DFT results

Calculations on Ir₂Ga(2 0 1̄) (P2/m, No. 10) with DFT (r2SCAN) yield a surface energy per unit area of 1.77 J/m2. With r2SCAN+rVV10, we obtain for the (10-11) surface of HfSnN2 (R3m) (remark: may be polar) a surface energy per unit area of 0.79 J/m2. With DFT (r2SCAN), we obtain for Mg₂₃Sb₂Se₁₅S₈(0 0 1) (P1, No. 1) a surface energy per unit area of 0.53 J/m2. Calculations on the (311) surface of TiTaIr2 (P4/mmm) with DFT (r2SCAN) yield a surface energy per unit area of 2.53 J/m2. With DFT (r2SCAN), we obtain for In₁₄CrGe₆S₂₈(0 1 1) (P1̄, No. 2) (remark: may be polar) a surface energy per unit area of 0.29 J/m2. Calculations on La₂Ni₂Se(112̄8) (P6₃/mmc, No. 194) with DFT (r2SCAN) yield a surface energy per unit area of 0.97 J/m2. Calculations on As₂₃Se₂S₂₄Br₂₃(2 0 1) (P1, No. 1) with r2SCAN+rVV10 yield a surface energy per unit area of 0.14 J/m2. Calculations on nickel monogermanide(2 0 1) (P2₁3, No. 198) (spin polarization neglected) with DFT (r2SCAN) (remark: perhaps lowered by a distortion) yield a surface energy per unit area of 0.59 J/m2.